Simulation summary

- single Mo adatom on Mo(110) with 3% in-plane biaxial compression: DFT (PBEsol) (remark: the same calculation in r2SCAN+rVV10 missed its lab check on metal adatoms) energy of adsorption from the free atom (negative for stable adsorption) -5.824 eV
- a single Ru adatom on one layer of pseudomorphic Ni on Cu(100): r2SCAN+rVV10 (remark: this method missed its lab check on metal adatoms; the adatom is metastable, as it's lower once it enters or rearranges the surface; the added element's arrangement is assumed) energy of adsorption from the free atom (negative for stable adsorption) -5.248 eV
- isolated Cu adatom on Ta(110) with 25% Pd in the top layer: r2SCAN+rVV10 (remark: this method missed its lab check on metal adatoms; the added element's arrangement is assumed) energy of adsorption from the free atom (negative for stable adsorption) -3.843 eV
- lone molybdenum adatom on a pseudomorphic Pt monolayer film on Ru(0001): DFT (PBEsol) (remark: the same calculation in r2SCAN+rVV10 missed its lab check on metal adatoms; the added element's arrangement is assumed) energy of adsorption from the free atom (negative for stable adsorption) -3.835 eV
- single Ni atom adsorbed on W(100): r2SCAN+rVV10 (remark: this method missed its lab check on metal adatoms; the program warned about an electronic state; the slab's magnetism may be an artefact) energy of adsorption from the free atom (negative for stable adsorption) -5.098 eV
- Ir self-adatom on Ir(111) with 25 at.% Sn in the outermost layer: r2SCAN+rVV10 (remark: this method missed its lab check on metal adatoms; the program warned about an electronic state; the added element's arrangement is assumed) energy of adsorption from the free atom (negative for stable adsorption) -5.007 eV
- one adsorbed B atom on the bare (100) surface of TiN: RPBE (remark: not checked against measurements) energy of adsorption from the free atom (negative for stable adsorption) -4.172 eV
- a single Cu adatom on Co(0001) under 3% of biaxial tension: RPBE (remark: the same calculation in r2SCAN+rVV10 missed its lab check on metal adatoms) energy of adsorption from the free atom (negative for stable adsorption) -2.539 eV
- Rh self-adatom on Rh(111) with 25 at.% Si in the outermost layer: DFT (PBEsol) (remark: the same calculation in r2SCAN+rVV10 missed its lab check on metal adatoms; the added element's arrangement is assumed) energy of adsorption from the free atom (negative for stable adsorption) -5.735 eV